Calculated properties

With transition-state theory on optB88-vdW//r²SCAN+rVV10, we obtain for the reaction O-[C3H9Si]* + Ru(EtCp)(NC4H4) → O-Ru(NC4H4)* + [C3H9Si]EtCp (Ru(EtCp)(NC4H4) = (ethylcyclopentadienyl)(pyrrolyl)ruthenium) at a full inhibitor layer of (dimethylamino)trimethylsilane (bound by SiMe3(NMe2) + H* → SiC3H9* + C2H7N; 0.7 per nm²) on SiOCH, modeled as methylated amorphous SiO$_{2}$ with 2.8 Si-CH$_{3}$ and 1.4 OH per nm² (surface cell area 1.45 nm², p = 10 Pa) (remark: not checked against measurements; a higher saddle may lie on the way; from a constrained structure, not a true saddle; one patch of a glass that a learned potential made; the slab may have a lower form; with estimated vibrations) a log10 of the rate constant of the reaction from the adsorbed state in s⁻¹ (250 °C) of -30.7.